Relaxed structures from a DFT study of Cd on Al's site at the Al core of the 30° Shockley partial in AlSb (F-43m)

They can include metastable forms and reference structures, such as a clean host or a free molecule. Learned potentials proposed many of the starting structures, and made any amorphous part.

The defect in the perfect supercell (Al287CdSb288, charge -1), relaxed in r2SCAN:
576
Lattice="22.7057 -21.4071 0 22.7057 21.4071 0 0 0 17.4789" pbc="T T T"
Sb 22.703 -18.732 0
Al 25.225 -17.84 0.001
Sb 17.658 -15.16 0.001
Sb 25.225 -15.165 0.001
Al 20.181 -14.27 0
Al 27.748 -14.273 0.001
Sb 12.613 -11.594 0
Sb 20.181 -11.594 0
Sb 27.746 -11.598 0.002
Al 15.136 -10.702 0
Al 22.704 -10.704 0
Sb 15.136 -8.026 0
Sb 22.702 -8.028 0
Sb 30.245 -8.029 0.015
Al 10.091 -7.134 0
Al 17.659 -7.135 0
Al 25.225 -7.137 0
Sb 10.091 -4.458 0
Sb 17.66 -4.459 0
Sb 25.23 -4.461 0
Al 5.042 -3.567 0
Al 12.614 -3.565 0
Al 20.184 -3.569 0
Al 27.757 -3.572 -0.001
Sb 5.044 -0.892 0
Sb 12.615 -0.89 0
Sb 20.185 -0.894 0
Sb 27.755 -0.895 -0.001
Sb 35.31 -0.866 0.015
Sb 42.887 -0.895 -0.001
Al 7.567 0.001 0
Al 15.138 0.003 0
Al 22.708 -0.001 -0.001
Al 30.28 -0.004 -0.001
Sb 7.568 2.676 0
Sb 15.138 2.678 -0.001
Sb 22.707 2.675 -0.001
Sb 30.275 2.674 0
Sb 37.842 2.681 0.002
Al 10.092 3.571 0.001
Al 17.662 3.569 -0.001
Al 25.23 3.567 -0.001
Al 32.797 3.571 0
Al 40.364 3.57 0.001
Sb 10.093 6.244 -0.001
Sb 17.661 6.242 -0.002
Sb 25.229 6.243 0
Sb 32.796 6.247 0
Al 20.182 7.139 0
Al 27.752 7.136 0
Al 35.319 7.137 0
Al 12.616 7.151 -0.001
Sb 20.181 9.813 -0.002
Sb 27.752 9.812 0
Al 15.154 10.707 0.026
Al 22.702 10.704 0
Al 30.273 10.706 0
Sb 22.707 13.38 -0.001
Sb 30.275 13.381 0
Al 17.662 14.253 0.026
Al 25.227 14.27 -0.001
Sb 25.227 16.947 0
Al 20.168 17.832 -0.001
Al 22.701 21.404 0.001
Sb 15.185 13.345 0.074
Al 21.44 -17.841 2.185
Sb 21.441 -15.164 2.185
Sb 29.013 -15.162 2.185
Al 16.397 -14.269 2.185
Al 23.964 -14.272 2.186
Sb 16.397 -11.593 2.185
Sb 23.963 -11.597 2.186
Sb 31.539 -11.593 2.182
Al 11.352 -10.702 2.184
Al 18.92 -10.702 2.185
Al 26.487 -10.705 2.186
Sb 11.353 -8.026 2.184
Sb 18.919 -8.026 2.185
Sb 26.474 -8.029 2.191
Sb 34.065 -8.023 2.174
Al 36.606 -7.154 2.19
Al 13.875 -7.133 2.184
Al 21.442 -7.136 2.185
Al 28.995 -7.139 2.193
Sb 6.306 -4.458 2.184
Sb 13.875 -4.458 2.184
Sb 21.445 -4.461 2.184
Sb 29.015 -4.461 2.186
Sb 36.578 -4.468 2.174
Al 8.829 -3.566 2.185
Al 16.398 -3.566 2.184
Al 23.97 -3.569 2.184
Al 31.545 -3.575 2.175
Al 39.099 -3.578 2.177
Sb 1.261 -0.892 2.185
Sb 8.83 -0.891 2.185
Sb 16.399 -0.891 2.184
Sb 23.969 -0.893 2.184
Sb 31.537 -0.894 2.186
Sb 39.101 -0.897 2.182
Al 3.782 0.001 2.185
Al 11.353 0.002 2.185
Al 18.923 -0.001 2.184
Al 26.494 -0.002 2.183
Al 34.054 0.017 2.193
Al 41.622 -0.004 2.183
Sb 3.784 2.677 2.185
Sb 11.353 2.676 2.185
Sb 18.924 2.674 2.183
Sb 26.492 2.674 2.184
Sb 34.054 2.691 2.191
Sb 41.624 2.674 2.185
Al 6.307 3.57 2.185
Al 13.876 3.571 2.184
Al 21.446 3.568 2.184
Al 29.015 3.566 2.184
Al 36.581 3.571 2.186
Sb 13.877 6.244 2.183
Sb 21.446 6.243 2.184
Sb 29.014 6.243 2.184
Sb 36.58 6.247 2.186
Al 8.832 7.14 2.183
Al 16.408 7.12 2.195
Al 23.968 7.136 2.185
Al 31.535 7.138 2.185
Sb 16.41 9.784 2.198
Sb 23.968 9.811 2.184
Sb 31.535 9.814 2.184
Al 11.36 10.711 2.177
Al 18.923 10.702 2.189
Al 26.489 10.704 2.185
Sb 18.951 13.377 2.198
Sb 26.492 13.38 2.184
Al 21.461 14.268 2.196
Al 29.013 14.273 2.184
Sb 21.444 16.946 2.183
Al 23.963 17.838 2.185
Sb 22.703 -18.732 4.37
Al 25.226 -17.839 4.37
Sb 17.657 -15.164 4.37
Sb 25.227 -15.163 4.37
Al 20.18 -14.272 4.37
Al 27.751 -14.27 4.369
Sb 12.613 -11.593 4.37
Sb 20.18 -11.595 4.37
Sb 27.752 -11.595 4.37
Al 15.136 -10.701 4.37
Al 22.703 -10.704 4.371
Al 30.278 -10.702 4.367
Sb 15.135 -8.026 4.369
Sb 22.698 -8.028 4.372
Sb 30.275 -8.027 4.368
Al 10.092 -7.134 4.369
Al 17.657 -7.134 4.369
Al 25.22 -7.136 4.375
Al 32.806 -7.142 4.36
Sb 10.091 -4.458 4.369
Sb 17.66 -4.459 4.369
Sb 25.229 -4.46 4.37
Sb 32.8 -4.463 4.367
Sb 40.363 -4.464 4.367
Al 5.044 -3.566 4.37
Al 12.614 -3.566 4.369
Al 20.184 -3.569 4.369
Al 27.755 -3.57 4.369
Al 35.327 -3.575 4.36
Sb 5.046 -0.891 4.37
Sb 12.615 -0.891 4.37
Sb 20.185 -0.895 4.368
Sb 27.752 -0.893 4.37
Sb 35.318 -0.894 4.369
Sb 42.886 -0.895 4.369
Al 7.568 0.003 4.37
Al 15.138 0.002 4.37
Al 22.708 -0.001 4.369
Al 30.277 -0.003 4.369
Al 37.842 -0.005 4.367
Sb 7.569 2.678 4.37
Sb 15.138 2.676 4.369
Sb 22.708 2.674 4.368
Sb 30.274 2.675 4.37
Sb 37.84 2.674 4.37
Al 10.093 3.572 4.37
Al 17.665 3.559 4.373
Al 25.231 3.566 4.369
Al 32.794 3.575 4.375
Al 40.362 3.566 4.369
Sb 10.094 6.247 4.369
Sb 17.668 6.229 4.377
Sb 25.231 6.242 4.368
Sb 32.795 6.251 4.372
Al 12.618 7.141 4.368
Al 20.187 7.133 4.371
Al 27.753 7.135 4.369
Al 35.319 7.138 4.37
Sb 12.617 9.815 4.367
Sb 20.189 9.807 4.372
Sb 27.753 9.811 4.369
Al 15.144 10.702 4.369
Al 22.709 10.701 4.371
Al 30.274 10.706 4.369
Sb 15.14 13.377 4.385
Sb 22.722 13.377 4.377
Sb 30.277 13.382 4.368
Al 17.663 14.265 4.369
Al 25.238 14.271 4.373
Sb 25.229 16.948 4.37
Al 20.178 17.834 4.369
Al 22.701 21.405 4.37
Al 21.44 -17.841 6.554
Sb 21.442 -15.164 6.554
Sb 29.014 -15.162 6.554
Al 16.396 -14.271 6.554
Al 23.965 -14.272 6.554
Sb 16.396 -11.594 6.554
Sb 23.966 -11.596 6.554
Sb 31.539 -11.593 6.554
Al 11.352 -10.701 6.554
Al 18.918 -10.703 6.554
Al 26.49 -10.703 6.554
Sb 11.352 -8.025 6.554
Sb 18.915 -8.027 6.554
Sb 26.49 -8.027 6.554
Sb 34.059 -8.026 6.554
Al 13.875 -7.133 6.554
Al 21.437 -7.135 6.554
Al 29.017 -7.138 6.554
Al 36.587 -7.14 6.554
Sb 6.308 -4.458 6.554
Sb 13.875 -4.458 6.554
Sb 21.444 -4.46 6.554
Sb 29.016 -4.461 6.554
Sb 36.579 -4.461 6.554
Al 8.83 -3.565 6.554
Al 16.398 -3.567 6.554
Al 23.968 -3.568 6.554
Al 31.543 -3.574 6.554
Al 39.103 -3.576 6.554
Sb 1.26 -0.893 6.554
Sb 8.831 -0.89 6.554
Sb 16.399 -0.892 6.554
Sb 23.968 -0.892 6.554
Sb 31.537 -0.895 6.554
Sb 39.102 -0.896 6.555
Al 3.782 0.001 6.554
Al 11.353 0.003 6.554
Al 18.925 -0.007 6.554
Al 26.491 -0.001 6.554
Al 34.061 -0.004 6.554
Al 41.623 -0.004 6.554
Sb 3.784 2.677 6.554
Sb 11.354 2.678 6.554
Sb 18.928 2.665 6.555
Sb 26.491 2.675 6.555
Sb 34.057 2.675 6.555
Sb 41.624 2.674 6.555
Al 6.307 3.57 6.554
Al 13.878 3.571 6.554
Al 21.448 3.565 6.554
Al 29.014 3.567 6.554
Al 36.58 3.567 6.554
Sb 13.878 6.245 6.555
Sb 21.45 6.239 6.554
Sb 29.013 6.244 6.555
Sb 36.579 6.244 6.555
Al 8.833 7.14 6.554
Al 16.403 7.133 6.555
Al 23.971 7.133 6.554
Al 31.533 7.142 6.555
Sb 16.402 9.806 6.554
Sb 23.973 9.808 6.554
Sb 31.534 9.817 6.555
Al 11.36 10.706 6.554
Al 18.924 10.702 6.554
Al 26.493 10.702 6.555
Sb 18.928 13.378 6.555
Sb 26.502 13.378 6.555
Al 21.448 14.269 6.555
Al 29.02 14.273 6.555
Sb 21.443 16.946 6.555
Al 23.965 17.838 6.555
Sb 22.703 -18.732 8.739
Al 25.226 -17.839 8.739
Sb 17.657 -15.164 8.739
Sb 25.227 -15.163 8.739
Al 20.18 -14.272 8.739
Al 27.751 -14.27 8.74
Sb 12.613 -11.593 8.739
Sb 20.18 -11.596 8.739
Sb 27.752 -11.595 8.739
Al 15.136 -10.701 8.739
Al 22.703 -10.704 8.738
Al 30.278 -10.702 8.742
Sb 15.135 -8.026 8.74
Sb 22.698 -8.028 8.737
Sb 30.275 -8.027 8.74
Al 10.092 -7.134 8.74
Al 17.657 -7.134 8.74
Al 25.22 -7.136 8.734
Al 32.806 -7.142 8.749
Sb 10.091 -4.458 8.74
Sb 17.66 -4.459 8.74
Sb 25.229 -4.46 8.739
Sb 32.8 -4.463 8.742
Sb 40.363 -4.464 8.742
Al 5.044 -3.566 8.739
Al 12.614 -3.566 8.739
Al 20.184 -3.569 8.74
Al 27.755 -3.57 8.74
Al 35.327 -3.575 8.749
Sb 5.046 -0.891 8.739
Sb 12.615 -0.891 8.739
Sb 20.185 -0.895 8.741
Sb 27.752 -0.893 8.739
Sb 35.318 -0.894 8.74
Sb 42.886 -0.895 8.74
Al 7.568 0.003 8.739
Al 15.138 0.002 8.74
Al 22.708 -0.001 8.74
Al 30.277 -0.004 8.74
Al 37.841 -0.005 8.742
Sb 7.569 2.678 8.739
Sb 15.138 2.676 8.74
Sb 22.708 2.674 8.741
Sb 30.274 2.675 8.739
Sb 37.84 2.674 8.739
Al 10.093 3.572 8.74
Al 17.665 3.559 8.736
Al 25.231 3.566 8.741
Al 32.794 3.575 8.735
Al 40.362 3.566 8.74
Sb 10.094 6.247 8.74
Sb 17.669 6.229 8.732
Sb 25.231 6.242 8.741
Sb 32.795 6.251 8.737
Al 12.618 7.141 8.741
Al 20.187 7.133 8.738
Al 27.753 7.135 8.74
Al 35.319 7.138 8.739
Sb 12.617 9.815 8.742
Sb 20.189 9.807 8.737
Sb 27.753 9.811 8.741
Al 15.144 10.702 8.74
Al 22.709 10.701 8.738
Al 30.274 10.706 8.741
Sb 15.14 13.377 8.724
Sb 22.722 13.377 8.732
Sb 30.277 13.382 8.741
Al 17.663 14.265 8.74
Al 25.238 14.271 8.736
Sb 25.229 16.948 8.74
Al 20.178 17.834 8.741
Al 22.701 21.405 8.74
Al 21.44 -17.841 10.924
Sb 21.441 -15.164 10.924
Sb 29.014 -15.162 10.924
Al 16.397 -14.269 10.924
Al 23.964 -14.273 10.923
Sb 16.397 -11.593 10.924
Sb 23.963 -11.597 10.923
Sb 31.539 -11.592 10.927
Al 11.352 -10.702 10.925
Al 18.92 -10.702 10.924
Al 26.486 -10.705 10.923
Sb 11.353 -8.026 10.925
Sb 18.919 -8.026 10.924
Sb 26.474 -8.029 10.918
Sb 34.065 -8.023 10.935
Al 36.605 -7.153 10.918
Al 13.875 -7.134 10.925
Al 21.442 -7.136 10.924
Al 28.995 -7.139 10.916
Sb 6.306 -4.458 10.925
Sb 13.875 -4.458 10.924
Sb 21.445 -4.461 10.925
Sb 29.015 -4.461 10.923
Sb 36.578 -4.468 10.935
Al 8.829 -3.566 10.924
Al 16.398 -3.566 10.925
Al 23.97 -3.569 10.925
Al 31.545 -3.575 10.934
Al 39.099 -3.578 10.932
Sb 1.261 -0.892 10.924
Sb 8.83 -0.891 10.924
Sb 16.399 -0.891 10.925
Sb 23.969 -0.893 10.925
Sb 31.537 -0.895 10.923
Sb 39.101 -0.897 10.927
Al 3.783 0.001 10.924
Al 11.353 0.002 10.924
Al 18.923 -0.001 10.925
Al 26.494 -0.002 10.925
Al 34.054 0.017 10.916
Al 41.622 -0.004 10.926
Sb 3.784 2.677 10.924
Sb 11.353 2.676 10.924
Sb 18.924 2.674 10.926
Sb 26.492 2.674 10.925
Sb 34.054 2.691 10.918
Sb 41.624 2.674 10.924
Al 6.307 3.57 10.924
Al 13.876 3.571 10.925
Al 21.446 3.568 10.925
Al 29.015 3.566 10.925
Al 36.58 3.571 10.923
Sb 13.877 6.244 10.926
Sb 21.446 6.243 10.925
Sb 29.014 6.243 10.925
Sb 36.58 6.247 10.923
Al 8.832 7.141 10.926
Al 16.408 7.12 10.914
Al 23.968 7.136 10.925
Al 31.535 7.138 10.925
Sb 16.41 9.784 10.911
Sb 23.968 9.811 10.925
Sb 31.535 9.814 10.925
Al 11.36 10.71 10.932
Al 18.923 10.702 10.92
Al 26.49 10.704 10.925
Sb 18.951 13.378 10.911
Sb 26.492 13.38 10.926
Al 21.461 14.268 10.914
Al 29.013 14.273 10.925
Sb 21.444 16.946 10.926
Al 23.963 17.839 10.925
Sb 15.185 13.345 13.034
Sb 22.703 -18.732 13.108
Al 25.225 -17.84 13.108
Sb 17.658 -15.16 13.108
Sb 25.225 -15.165 13.108
Al 20.181 -14.27 13.108
Al 27.748 -14.273 13.108
Sb 12.613 -11.593 13.109
Sb 20.181 -11.594 13.109
Sb 27.746 -11.598 13.107
Al 15.136 -10.702 13.109
Al 22.704 -10.704 13.109
Al 30.27 -10.704 13.111
Sb 15.136 -8.026 13.109
Sb 22.702 -8.028 13.109
Sb 30.245 -8.029 13.094
Al 32.772 -7.153 13.121
Al 10.091 -7.134 13.109
Al 17.659 -7.135 13.109
Al 25.225 -7.137 13.109
Sb 10.091 -4.458 13.109
Sb 17.66 -4.459 13.109
Sb 25.23 -4.461 13.109
Sb 32.808 -4.468 13.111
Sb 40.358 -4.469 13.117
Al 5.042 -3.567 13.109
Al 12.614 -3.565 13.109
Al 20.184 -3.569 13.109
Al 27.757 -3.572 13.11
Al 35.328 -3.541 13.121
Sb 5.044 -0.892 13.109
Sb 12.615 -0.89 13.109
Sb 20.185 -0.894 13.11
Sb 27.755 -0.895 13.11
Sb 35.31 -0.866 13.094
Sb 42.887 -0.894 13.11
Al 7.567 0.001 13.109
Al 15.138 0.003 13.109
Al 22.708 -0.001 13.11
Al 30.28 -0.004 13.11
Al 37.841 0.003 13.111
Sb 7.568 2.676 13.109
Sb 15.138 2.678 13.11
Sb 22.708 2.675 13.11
Sb 30.275 2.674 13.109
Sb 37.842 2.681 13.108
Al 10.092 3.571 13.108
Al 17.662 3.569 13.111
Al 25.23 3.567 13.11
Al 32.797 3.571 13.109
Al 40.364 3.57 13.108
Sb 10.093 6.244 13.11
Sb 17.661 6.242 13.111
Sb 25.23 6.243 13.11
Sb 32.796 6.248 13.109
Al 20.182 7.139 13.109
Al 27.752 7.136 13.109
Al 35.319 7.137 13.109
Al 12.616 7.15 13.11
Sb 12.62 9.821 13.117
Sb 20.181 9.813 13.11
Sb 27.752 9.812 13.11
Al 15.155 10.707 13.082
Al 22.702 10.704 13.109
Al 30.273 10.706 13.109
Sb 22.707 13.38 13.111
Sb 30.275 13.381 13.11
Al 17.662 14.253 13.083
Al 25.227 14.27 13.111
Sb 25.227 16.947 13.11
Al 20.169 17.832 13.11
Al 22.701 21.404 13.108
Al 21.448 -17.832 15.294
Sb 21.445 -15.157 15.294
Sb 29.001 -15.176 15.294
Al 16.397 -14.27 15.294
Al 23.967 -14.269 15.294
Sb 16.397 -11.594 15.294
Sb 23.966 -11.594 15.294
Sb 31.516 -11.622 15.294
Al 11.352 -10.702 15.294
Al 18.92 -10.703 15.294
Al 26.489 -10.703 15.294
Al 34.027 -10.7 15.294
Sb 33.963 -8.062 15.294
Sb 11.353 -8.026 15.294
Sb 18.919 -8.027 15.294
Sb 26.484 -8.028 15.294
Al 13.875 -7.134 15.294
Al 21.442 -7.136 15.294
Al 29.01 -7.141 15.294
Cd 36.578 -7.136 15.293
Sb 6.306 -4.458 15.294
Sb 13.875 -4.458 15.294
Sb 21.445 -4.461 15.294
Sb 29.018 -4.463 15.294
Sb 36.581 -4.361 15.294
Al 8.828 -3.566 15.294
Al 16.398 -3.566 15.294
Al 23.969 -3.57 15.294
Al 31.547 -3.577 15.294
Al 39.089 -3.541 15.294
Sb 1.257 -0.895 15.294
Sb 8.83 -0.89 15.294
Sb 16.399 -0.891 15.294
Sb 23.969 -0.893 15.294
Sb 31.54 -0.896 15.294
Sb 39.121 -0.866 15.294
Al 3.778 -0.004 15.294
Al 11.353 0.004 15.294
Al 18.923 -0.001 15.294
Al 26.494 -0.002 15.294
Al 34.062 0.003 15.294
Al 41.634 0.016 15.294
Sb 3.778 2.671 15.294
Sb 11.354 2.678 15.294
Sb 18.924 2.673 15.294
Sb 26.492 2.674 15.294
Sb 34.056 2.681 15.294
Sb 41.633 2.69 15.294
Al 6.3 3.56 15.294
Al 13.877 3.576 15.294
Al 21.446 3.569 15.294
Al 29.015 3.567 15.294
Al 36.581 3.569 15.294
Sb 13.877 6.249 15.294
Sb 21.445 6.244 15.294
Sb 29.013 6.244 15.294
Sb 36.58 6.246 15.294
Al 8.816 7.121 15.294
Al 16.399 7.149 15.294
Al 23.967 7.136 15.294
Al 31.535 7.138 15.294
Sb 16.391 9.819 15.294
Sb 23.966 9.812 15.294
Sb 31.535 9.814 15.294
Al 18.912 10.709 15.294
Al 26.488 10.704 15.294
Sb 18.911 13.383 15.294
Sb 26.492 13.38 15.294
Al 21.431 14.266 15.294
Al 29.013 14.273 15.294
Sb 21.438 16.944 15.294
Al 23.958 17.835 15.294
Al 30.27 -10.704 17.477
Al 32.772 -7.154 17.466
Sb 32.808 -4.468 17.476
Sb 40.358 -4.469 17.471
Al 35.328 -3.54 17.466
Al 37.841 0.003 17.477
Sb 12.619 9.821 17.47
